{"formula": "calcium- and silicon-codoped wurtzite GaN, with 25% and 25% of cation sites occupied, respectively", "case": "stress-free, one quasi-random Ga24Ca12Si12N48 cell, uniform polarization reversal through the layered hexagonal structure", "xc": "PBEsol", "remark": "not checked against measurements", "switching barrier [meV per formula unit]": 328.4, "energy of the reversed state relative to the start, with the dopants left in place [meV per formula unit]": 3.2, "spontaneous polarization (half the charge switched along c) [μC/cm²]": 121.0}
{"formula": "Sc-doped polar orthorhombic Hf0.5Zr0.5O2 (Pca2₁) with Sc on 6.25% of cation sites and charge-compensating vacancies on 1.56% of O sites", "case": "(111) film at +1% biaxial strain, one quasi-random Hf15Zr15Sc2O63 cell, lowest unconstrained path found for polarization reversal in 32 formula units", "xc": "LDA", "remark": "not checked against measurements", "switching barrier [meV per formula unit]": 37.2}